DFT results

[Ga(C10H8N2)(H2O)4]3+ cation in aqueous media, octahedral, singlet, ligand bound by 2 ring N; ligand, in any protonation state: 2,2′-bipyridine
functional: B3LYP-D4/C-PCM with no outer waters
distance from the most positive H to its bonded O atom: 0.974 Å
ZPE: 691.9 kJ mol⁻¹
co-ordination number of the gallium centre: 6

[Co(C5HF6O2)(H2O)4]⁺ in aqueous solution, octahedral, quartet, ligand bound by 2 carbonyl O; ligand, in any protonation state: hexafluoroacetylacetonate
functional: B3LYP-D4/C-PCM with no outer waters
distance from the most positive H to its bonded O atom: 0.971 Å
ZPE: 428.2 kJ mol⁻¹
co-ordination number of the cobalt centre: 6

[Ce(C7H4O3)(H2O)6]⁺ in aqueous solution, square antiprismatic, doublet, ligand bound by 1 carboxyl O and 1 phenolic O; ligand, in any protonation state: salicylate
functional: B3LYP-D4/C-PCM with no outer waters
distance from the most positive H to its bonded O atom: 0.970 Å
ZPE: 620.4 kJ mol⁻¹
co-ordination number of the cerium centre: 8

aqueous species Sn(C2H6O7P2)(OH)(H2O)⁻, distorted seesaw, singlet, ligand bound by 2 phosphoryl O, protonated at alcohol O and phosphoryl O ×2; ligand, in any protonation state: 1-hydroxyethane-1,1-diphosphonate
functional: B3LYP-D4/C-PCM with no outer waters
distance from the most positive H to its bonded O atom: 0.971 Å
ZPE: 378.9 kJ mol⁻¹
co-ordination number of the tin centre: 4

aqueous [Sr(C2H7O7P2)(H2O)7]⁺, capped square antiprismatic, singlet, ligand bound by 2 phosphoryl O, protonated at alcohol O and phosphoryl O ×3; ligand, in any protonation state: 1-hydroxyethane-1,1-diphosphonate
functional: B3LYP-D4/C-PCM with no outer waters
distance from the most positive H to its bonded O atom: 0.974 Å
ZPE: 745.9 kJ mol⁻¹
co-ordination number of the strontium centre: 9

aqueous species Sc(C6H4O2)2(H2O)2⁻, distorted octahedral, singlet, ligand bound by 4 phenolic O; ligand, in any protonation state: catecholate
functional: B3LYP-D4/C-PCM with no outer waters
distance from the most positive H to its bonded O atom: 0.971 Å
ZPE: 578.1 kJ mol⁻¹
co-ordination number of the scandium centre: 6